We ran DFT (r2SCAN) on NS<sub>3</sub>Tb<sub>3</sub> in #62 and found that its degree of elongation of the equilibrium particle shape is 1.8, its flatness of the minimum-surface-energy crystal shape is 1.13, its largest {hkl} Wulff area fraction is 30 %, its average surface energy of the equilibrium crystal shape is 0.69 J m-2, its formation energy E<sub>f</sub> of 5 nm NPs is -2.173 eV/atom and its particle sphericity from the Wulff construction is 0.86.
When CEu<sub>2</sub>GaIr<sub>2</sub> in #71 is calculated with DFT (r2SCAN), the degree of elongation of the equilibrium particle shape is 1.37, the flatness of the minimum-surface-energy crystal shape is 1.24, the average surface energy of the equilibrium crystal shape is 1.16 J m-2, the formation energy E<sub>f</sub> of 5 nm NPs is -0.432 eV/atom and the particle sphericity from the Wulff construction is 0.89.
We ran DFT (r2SCAN) on InO<sub>8</sub>P<sub>2</sub>Y in #119 and found that its degree of elongation of the equilibrium particle shape is 1.9, its flatness of the minimum-surface-energy crystal shape is 1, its largest {hkl} Wulff area fraction is 68 %, its average surface energy of the equilibrium crystal shape is 0.84 J m-2, its formation energy E<sub>f</sub> of 5 nm NPs is -2.661 eV/atom and its particle sphericity from the Wulff construction is 0.83.
We ran r2SCAN+rVV10 on Gd<sub>2</sub>S<sub>2</sub>Te in #71 and found that its degree of elongation of the equilibrium particle shape is 1.18, its flatness of the minimum-surface-energy crystal shape is 1.21, its largest {hkl} Wulff area fraction is 43 %, its average surface energy of the equilibrium crystal shape is 0.58 J m-2, its formation energy E<sub>f</sub> of 5 nm NPs is -1.955 eV/atom and its particle sphericity from the Wulff construction is 0.86.
We ran r2SCAN+rVV10 on SrEuBr2F2 in P4mm and found that its degree of elongation of the equilibrium particle shape is 1, its flatness of the minimum-surface-energy crystal shape is 2.37, its largest {hkl} Wulff area fraction is 49 %, its average surface energy of the equilibrium crystal shape is 0.45 J m-2, its formation energy E<sub>f</sub> of 5 nm NPs is -3.289 eV/atom and its particle sphericity from the Wulff construction is 0.83.
We ran DFT (r2SCAN) on CaHfN<sub>2</sub> in #166 and found that its degree of elongation of the equilibrium particle shape is 1.04, its flatness of the minimum-surface-energy crystal shape is 1, its largest {hkl} Wulff area fraction is 100 %, its average surface energy of the equilibrium crystal shape is 1.12 J m-2, its formation energy E<sub>f</sub> of 5 nm NPs is -1.683 eV/atom and its particle sphericity from the Wulff construction is 0.81.
When BrEuH in #129 is calculated with DFT (r2SCAN), the degree of elongation of the equilibrium particle shape is 1, the flatness of the minimum-surface-energy crystal shape is 3.82, the largest {hkl} Wulff area fraction is 65 %, the average surface energy of the equilibrium crystal shape is 0.27 J m-2, the formation energy E<sub>f</sub> of 5 nm NPs is -1.501 eV/atom and the A({001})/A<sub>total</sub> from the Wulff construction is 65 %.
We ran DFT (r2SCAN) on AlNdO<sub>4</sub>Sr in #107 and found that its degree of elongation of the equilibrium particle shape is 1.05 and its formation energy E<sub>f</sub> of 5 nm NPs is -3.292 eV/atom.